{"compound": "freestanding Hf0.5Zr0.5O2 membrane with (101) faces and 5 cation layers, derived from the polar oIII polymorph (Pca2_1)", "system": "adsorbate-free, polar along c, Hf and Zr ordered in alternate layers", "method": "r²SCAN+rVV10", "remark": "not checked against measurements; it may have no barrier to the lower form; only metastable", "mean cation Bader charge QB in cation layer 1 from the positively polarised surface [e]": 2.58, "mean cation Bader charge QB in cation layer 2 from the positively polarised surface [e]": 2.65, "mean cation Bader charge QB in cation layer 3 from the positively polarised surface [e]": 2.67, "mean cation Bader charge QB in cation layer 4 from the positively polarised surface [e]": 2.65, "mean cation Bader charge QB in cation layer 5 from the positively polarised surface [e]": 2.58}
{"compound": "a-HfO2 with a surface OH coverage of 6.7 per nm²", "system": "reaction O-[C4H12NSi]* + MoCl5 → O-MoCl4* + [C4H12NSi]Cl at a full inhibitor layer of bis(dimethylamino)dimethylsilane (bound by SiMe2(NMe2)2 + H* → SiC4H12N* + C2H7N; 1.7 per nm²), less one molecule per cell,, 1.19 nm² surface unit cell", "method": "r²SCAN+rVV10", "remark": "one patch of a glass that a learned potential made", "net Bader charge of the reacting Cl atom at the TS [e]": -0.65}
{"compound": "Zn at the (11-23)[1-100] symmetric tilt grain boundary in hcp Ru", "system": "substituting for Ru 3.1 Å from the boundary plane, one solute atom per 0.83 nm²", "method": "r²SCAN", "remark": "this method missed its lab check", "segregation energy ΔE_seg from a bulk Ru substitutional site (negative if bound) [eV]": -0.30}
{"compound": "amorphous SiO2 with 4.1 F per nm²", "system": "C atom (in C3H6O; bonded to 3 H and C; C-C 1.52 Å) of reacted acetone (inserted into a surface Si-O bond), coverage 0.69 per nm²", "method": "HSE06 ΔSCF on r²SCAN+rVV10 geometries", "remark": "its lab check passed, but had no case like this; one small patch, and a learned potential made the glass; the surface is metastable, as it has a lower form; other products may be lower", "binding energy Eb of the carbon 1s level with respect to the vacuum level of the surface without adsorbates (calibrated to one measured line) [eV]": 290.89}
{"compound": "amorphous Ta2O5 with 4.7 OH per nm²", "system": "reaction [C5H7O2]* + Ru(tmm)(CO)3 → [C5H7O2]Ru(tmm)(CO)2* + CO (Ru(tmm)(CO)3 = tricarbonyl(trimethylenemethane)ruthenium) at a full inhibitor layer of acetylacetone (enol) (bound by Hacac + OH* → C5H7O2* + H2O; 3.1 per nm²), less one molecule per cell,, 1.27 nm² cell, gas at 10 Pa", "method": "transition-state theory on ωB97M-V//r²SCAN+rVV10", "remark": "not checked against measurements; one patch of a glass that a learned potential made; the slab has a lower form; with estimated vibrations", "lg(r_net / s⁻¹) per site, competing pathways excluded, T = 150 °C": -9.4, "lg(r_net / s⁻¹) per site, competing pathways excluded, T = 250 °C": -7.6, "lg(r_net / s⁻¹) per site, competing pathways excluded, T = 350 °C": -6.3}
{"compound": "gas-phase ion-pair formation e⁻ + ZrEt4 → ZrEt3⁺ (rearranged) + C2H5⁻ + e⁻", "method": "B2GP-PLYP-D3(BJ)//ωB97X-D3(BJ)", "remark": "not checked against measurements", "0 K thermochemical threshold energy [eV]": 8.21}
{"compound": "amorphous InGaZnO4 of low density (5.53 g/cm³)", "system": "Ga atom (bonded to 4 O; 3.94 Å from the defect) at interstitial H (charge -1; as H on metal; nearest metals Zn at 1.6 Å, Zn at 1.7 Å, Zn at 2.9 Å, Zn at 3.1 Å and In at 3.3 Å)", "method": "HSE06 on r²SCAN geometries", "remark": "such values missed their lab check; a learned potential made the glass; usually not the lowest form at this charge", "⁷¹Ga quadrupole coupling constant (C_Q) [MHz]": 35.0}
{"compound": "gaseous AlEt", "system": "name: ethylaluminium", "method": "ωB97M-V//ωB97X-D3(BJ)", "IE_v [eV]": 7.53, "adiabatic IP [eV]": 7.42}
{"compound": "GaN(0001), with OH on three in four of the top Ga atoms and H2O on the rest, after adsorbing 3.8 HCl per nm²", "system": "removal of one surface atom as NH3(g), 1.05 nm² cell", "method": "r²SCAN+rVV10", "remark": "not checked against measurements; a rebuilt layer, which a real surface needn't reach; an upper bound; the polar slab has an unscreened field; the starting surface has a lower form", "E_removal (easiest site found, any ligands from the surface) [eV]": 2.49}
{"compound": "Si-substituted wurtzite AlN (cation-site fraction 6.25%) with compensating cation vacancies (cation-site fraction 2.08%)", "system": "(0001) film, +1% biaxial strain, one Al44Si3N48 SQS, single-domain", "method": "r²SCAN", "remark": "not checked against measurements", "stiffness tensor element c11 [GPa]": 377, "stiffness tensor element c12 [GPa]": 118, "stiffness tensor element c13 [GPa]": 100, "stiffness tensor element c33 [GPa]": 346, "stiffness tensor element c44 [GPa]": 123}
{"compound": "Si,C-codoped wurtzite Al0.67Sc0.33N with 8.33% of the cation sites occupied by Si and 8.33% of the anion sites by C", "system": "relaxed lattice parameters and positions (zero stress), one Al28Sc16Si4C4N44 SQS, no configurational averaging", "method": "HSE", "ε11^S (static, ⊥ c)": 9.69, "κ33 (static, fixed strain)": 14.35}
{"compound": "gas-phase reaction SiH3N(C(CH3)(NCH(CH3)2))(CH(CH3)2) → SiH3N(C(CH3)(NCH(CH3)2))(CHCH3) + CH3", "method": "PBE0-D3(BJ)", "remark": "not checked against measurements", "reaction enthalpy at 298 K [kJ mol⁻¹]": 299.3, "reaction entropy change, ΔSr, at 298 K and 1 bar [J/(mol K)]": 179}
{"compound": "interstitial H in a non-crystalline In-Ga-Zn mixed oxide (In:Ga:Zn = 1:1:2 by moles of metal)", "system": "sample #1, 162 atoms", "method": "HSE06 (relaxed in HSE06) + transition-state theory with r²SCAN prefactors", "remark": "a learned potential made the glass; the activation energy is too high, to judge by measurements", "log10 of the defect diffusivity in cm²/s, charge +1, 100 °C": -17.9, "log10 of the defect diffusivity in cm²/s, charge +1, 200 °C": -14.4, "log10 of the defect diffusivity in cm²/s, charge +1, 300 °C": -12.2, "log10 of the defect diffusivity in cm²/s, charge +1, 400 °C": -10.7}
{"compound": "zero-bias junction of FE Hf0.5Zr0.5O2(001) (Pca2_1) with Ti-terminated TiN(111) on both sides", "system": "8 cation planes thick, ordered alloy, rock-salt TiN strained to fit the film, abrupt single-domain model, polarization counted from cubic fluorite, with 1/2 O added for each outermost cation at its top interface, polarized away from the top interface, at the interface that the polarization points toward", "method": "r²SCAN+rVV10", "remark": "not checked against measurements; the film became distorted at an interface; the film reconstructed here", "interfacial separation (outermost film cations to first electrode plane) [angstrom]": 2.63, "corrugation of the electrode plane nearest the film [angstrom]": 0.20, "areal charge density σ of the nearer electrode half from Bader analysis [e/nm²]": 5.91, "mean O Bader charge (outermost O sites of the film) [e]": -1.41, "maximum protrusion of film oxygen beyond the film's outermost cations [angstrom]": 1.54}
{"compound": "a regular O atom near the interface of amorphous Al2O3 on amorphous InGaZnO4", "system": "0.4 Å into the amorphous Al2O3 from interface 2, total charge +1, reaction: O-H → H on another O, sought towards the channel's middle", "method": "HSE", "remark": "one path at one site in one model; the start is hardly a minimum; not checked against measurements", "energy barrier from the initial state to the transition state [eV]": 0.02, "reaction energy ΔEr (EFS − EIS) [eV]": -0.86}
{"compound": "the 180° domain wall on (10-10) in wurtzite ZnS", "system": "the zigzag inversion boundary IDB*, at +4% biaxial strain across the polar axis", "method": "r²SCAN+rVV10", "remark": "not checked against measurements; small changes of the gap are unreliable", "calculated band gap (of a single domain, on the supercell's k-mesh) [eV]": 2.47, "calculated band gap (with the walls, on the supercell's k-mesh) [eV]": 2.45, "valence band maximum referenced to the monodomain VBM [eV]": 0.02, "conduction band edge relative to a single domain's [eV]": 0.00}
{"compound": "solid In(Me)3", "system": "molecular crystal, space group R3", "method": "rev-vdW-DF2", "remark": "this method missed its lab check on differences between like compounds", "zero-point energy change on sublimation [kJ mol⁻¹]": -5.4}
{"compound": "amorphous oxide of In and Zn in the atomic ratio 1:3", "system": "O atom (bonded to 4 Zn; 2.92 Å from the defect) at interstitial H (charge -1; as H on metal; nearest metals Zn at 1.7 Å, Zn at 1.7 Å, Zn at 2.5 Å, Zn at 2.7 Å and Zn at 2.8 Å)", "method": "r²SCAN", "remark": "not checked against measurements; a learned potential made the glass; usually not the lowest form at this charge; without the cell's charged background, about 0.2 eV higher per unit of positive charge; with the core hole its sign may differ", "O 1s XPS binding energy shift (initial-state approximation) referenced to the mean of all O sites in the defect-free film [eV]": -0.41, "initial-state ΔBE(O 1s) vs. the same atom without the defect [eV]": -0.34}
{"compound": "hydrogen-passivated silicon (001) 2×1 surface at +1.5% strain parallel to the surface", "system": "reaction PH3(g) + H* → PH2* + H2(g) (exchange with a surface group; the two bonds swap partners) at a surface Si atom, surface cell area 2.44 nm²", "method": "RPBE//r²SCAN+rVV10", "remark": "not checked against measurements", "activation barrier from the adsorbed state [eV]": 2.08, "apparent barrier referenced to separated reactants [eV]": 2.29, "barrier for the back reaction of the adsorbed products [eV]": 2.34, "energetic span δE, max(Ej − Ei) with state j after state i, desorption included [eV]": 2.29}
{"compound": "the gas-phase reaction Cd(NEtMe)2 → Cd(NHMe)(NEtMe) + C2H4", "method": "CCSD(T)//PBE0-D3(BJ)", "remark": "not checked against measurements", "reaction enthalpy at 298 K [kJ mol⁻¹]": 80.5}
{"compound": "S at the Σ3 symmetric tilt boundary with (111) boundary plane and [1-10] tilt axis in fcc Rh", "system": "one segregated atom for every 0.75 nm² of boundary", "method": "r²SCAN", "remark": "this method missed its lab check", "minimum segregation energy over all sites, relative to a substitutional site in bulk Rh (negative if bound) [eV]": -0.08}
{"compound": "O2 interstitial in amorphous In-Zn oxide with a cation ratio of In:Zn = 1:5", "system": "at a site beside a void where it rests at charge 0 as a triplet O2 molecule, with O bonded to Zn at 2.27 Å, and O bonded to Zn at 2.34 Å, Zn at 2.50 Å", "method": "DD-PBE0", "remark": "a learned potential made the glass; not checked against measurements, and a related check on crystals missed; one site in one model", "trap depth Ec − Et (−2/0) [eV]": 1.08, "trap depth Ec − Et (−1/0) [eV]": 1.60, "trap depth Ec − Et (−2/−1) [eV]": 0.56}
{"compound": "heavily doped Ge (Fd-3m) with P substituting for 1.85% of the host atoms (8.1×10²⁰ cm⁻³)", "system": "periodic dopants in charge state q = 0, undoped lattice parameters from r2SCAN, w/o SOC, CB edge taken as Ec(L)", "method": "LAK on r²SCAN geometries", "remark": "the same calculation in HSE06 missed its lab check", "calculated change in the gap between the host-like VBM and CBM on doping [eV]": -0.079}
{"compound": "ordered In0.125Al0.875N", "space_group": "Cm, no. 8", "system": "arsenic-for-nitrogen substitution, atomically ordered alloy, substitution at the 2a Wyckoff site, 4 neighbouring Al atoms, average site–Al distance 1.94 Å", "method": "DD-RSH-CAM", "remark": "an unsure finite-size correction", "trap level Et − Ev (+2/+6) [eV]": 0.61, "trap depth Ec − Et (+2/+6) [eV]": 4.62}
{"compound": "Mg,O-codoped wurtzite Al0.75Sc0.25N with 4.17% of the cation sites occupied by Mg and 4.17% of the anion sites by O", "system": "σ = 0, Al34Sc12Mg2N46O2 SQS (one configuration), homogeneous P reversal, wurtzite → h-BN-like → inverted wurtzite", "method": "r²SCAN", "switched charge density along c divided by two (Ps) [μC cm⁻²]": 114.4}
{"compound": "tetragonal O3PbTi", "system": "carbon-for-lead substitution, using elemental reference phases for the atomic chemical potentials", "method": "r²SCAN with HSE06 band edges", "remark": "not checked against measurements", "formation energy (EF = Eg/2) [eV]": 2.78, "energetically most favorable charge state, Fermi level halfway between VBM and CBM [e]": 2}
{"compound": "the second transition state in the aqueous cleavage of the Si-N bond of Si(NH2)3-N(CH3)2 (a cluster model of SiCN) by H3PO4", "system": "3 further explicit waters, etchant at 1 mol/L, associative path; at this point: Si-N breaks", "method": "ωB97M-V/SMD//B3LYP-D4", "Si–N(leaving group) Wiberg bond index": 0.08, "IAO atomic charge at the Si centre [e]": 1.81, "leaving N atom charge (IAO) [e]": -0.53}
{"compound": "complex formation equilibrium C3H4N2 + [Co(H2O)6]²⁺ ⇌ [Co(C3H4N2)(H2O)5]²⁺ + H2O in aqueous medium", "system": "ligand, in any protonation state: imidazole", "method": "ωB97M-V/C-PCM//B3LYP-D4 with no outer waters", "remark": "the same calculation in ωB97M-V/SMD missed its lab check", "log₁₀ K_bind (25 °C)": 4.6}
{"compound": "an O vacancy with added S near the interface of amorphous SiO2 on amorphous InGaZnO4 (model 2)", "system": "1.2 Å into the amorphous InGaZnO4 from interface 1", "method": "HISS", "remark": "one site in one model; the defect moves or rebonds away from this site; a nearby site is lower; a lower structure may be missing; its depth differs with its charge; not checked against measurements", "passivation reaction energy (negative if exothermic) exchanging atoms with orthorhombic S8 (Fermi level at mid-gap of amorphous InGaZnO4) [eV]": 0.57, "energy change on passivating with H2S and liberating H2 (negative if exothermic), EF at mid-gap of amorphous InGaZnO4 [eV]": 1.06}
{"compound": "Ge–Sn oxidation by H2O2(aq) in GeSn modeled as the GeH3-SnH3 cluster", "system": "oxidation by a one-step mechanism, 1 mol dm⁻³ etchant, 3 explicit water molecules added", "method": "ωB97M-V/SMD//B3LYP-D4", "remark": "this method missed its lab check", "gas-phase electronic contribution to ΔG‡ at 25 °C [kJ mol⁻¹]": 64.6, "implicit solvation contribution to the free energy barrier at 25 °C [kJ mol⁻¹]": 44.0, "zero-point energy contribution to the Gibbs free energy of activation at 25 °C [kJ mol⁻¹]": 0.0, "thermal enthalpy correction to ΔG‡ (excluding ZPE) at 25 °C [kJ mol⁻¹]": 0.2, "ΔG‡ − ΔH‡ at 25 °C (entropic term, −TΔS‡) [kJ mol⁻¹]": 49.1}
{"compound": "Rh adatom on MnP-structured RhSi(001) with Si termination", "system": "ideal bulk truncation, energetically most favorable termination", "method": "GGA-PBEsol", "remark": "not checked against measurements; its lowest form is Si vacancy plus Si adatom plus Rh adatom; may depend on the cell's size; may not be converged with the cell's size; this ideal face wouldn't be stable in equilibrium", "E_f^eff at 300 °C (relative to stoichiometric bulk) [eV]": 0.28}
{"compound": "pristine RuAl (110) facet", "system": "surface Al atom (bonded to 6 Ru and 3 Al, and to 2 C and Cr of the adsorbate; 0.1 Å below the adsorbate-free surface's top heavy atom; one of 2 alike) beside intact adsorbed Cr(CO)6, 1.00 nm⁻² coverage", "method": "PBEsol ΔSCF on r²SCAN+rVV10 geometries", "remark": "its lab check passed, but had no case like this; its calibration, in a metal, may not carry over; at best metastable, as a reacted form is lower", "Al 2p3/2 core-level binding energy relative to EF (calibrated against one experimental peak) [eV]": 72.35}